vdW-DF3-opt2 predicts that Pb4CGe3 (P-4m2) has an electronic density of states near the Fermi level (within about 0.2 eV) of 0.258 states/eV per atom.
LDA gives ZrAg2In (F-43m) an electronic density of states near the Fermi level (within about 0.2 eV) of 0.467 states/eV per atom and a ⟨vF⟩ of 4.794 10⁵ m/s.
r²SCAN gives W6MoSn (Pm-3) (cell parameters taken from Nb6MoSn) (remark: doubtful) an electronic density of states near the Fermi level (within about 0.2 eV) of 0.570 states/eV per atom.
r²SCAN gives Au3Ag (Pmm2) (at p = 3 GPa) an electronic density of states near the Fermi level (within about 0.2 eV) of 0.310 states/eV per atom and a ⟨vF⟩ of 11.01 10⁵ m/s.
r²SCAN predicts that AuInPd2 (P4mm) has an electronic density of states near the Fermi level (within about 0.2 eV) of 0.329 states/eV per atom.
r2SCAN+SOC gives VMo3N4 (P-6m2) (+2.4% shear, axes [0001] and [1-100]) an electronic density of states near the Fermi level (within about 0.2 eV) of 0.348 states/eV per atom, a strain energy Es of 4.196 meV per atom and a shear stress τ of 5.848 GPa.
LDA gives TiCo2P2 (P-3m1) an electronic density of states near the Fermi level (within about 0.2 eV) of 0.769 states/eV per atom.
HSE predicts that TaSc2Ru3 (P4/mmm) has an electronic density of states near the Fermi level (within about 0.2 eV) of 0.248 states/eV per atom, a Hill shear modulus of 103.4 GPa, a VRH Young's modulus of 263.1 GPa, a C11 of 395.7 GPa, a C12 of 111.0 GPa and a C13 of 93.99 GPa.